DFT results

According to PBE0-D3(BJ), the gas-phase reaction Fe(C2Me2)(CO)4 → Fe(C2Me2)(CO)3 + CO (C2Me2: 2-butyne) has a Fe-C distance to the leaving ligand in the reactant of 1.798 Å, a total Wiberg-Mayer bond order to the leaving ligand of 0.75, a relaxed force constant of the bond that breaks of 261 N/m, a Bader charge on the leaving ligand in the reactant of -0.13 e and an electronic dissociation energy to unrelaxed fragments of 166 kJ/mol.